formula & space group & functional & remark & result \\
\hline
OsRu3GeSn3 & P1 & MACE-MPA-0 (machine-learned potential) & - & modulus of rigidity (Hill average) 74.47 GPa; VRH-averaged elastic modulus E 192.2 GPa; highest Gamma-point phonon wavenumber of the calculated cell 222.5 cm-1; energy relative to the composition-weighted average of Ru4GeSn3 and Os4GeSn3 in their R3 forms 0.518 meV/atom; νH 0.290; speed of sound (longitudinal, polycrystalline) 4.688 km/s \\
PtPdTe4 & P21/c & DFT (PBEsol) & doubtful & modulus of rigidity (Hill average) 29.01 GPa; VRH-averaged elastic modulus E 79.24 GPa; νH 0.366; speed of sound (longitudinal, polycrystalline) 3.810 km/s; shear sound speed (polycrystalline) 1.752 km/s; θD^el 204.4 K \\
PbSnSSe & R3m, #160 & PET-OMAD-S (machine-learned potential) & - & modulus of rigidity (Hill average) 24.63 GPa; VRH-averaged elastic modulus E 63.93 GPa; single-crystal elastic constant C11 85.38 GPa; single-crystal elastic constant C12 29.83 GPa; single-crystal elastic constant C13 44.01 GPa; single-crystal elastic constant C33 67.30 GPa \\
NaLaZrTiO6 & P2/m & MACE-MPA-0 (machine-learned potential) & - & modulus of rigidity (Hill average) 90.95 GPa; VRH-averaged elastic modulus E 229.3 GPa; highest Gamma-point phonon wavenumber of the calculated cell 763.0 cm-1 \\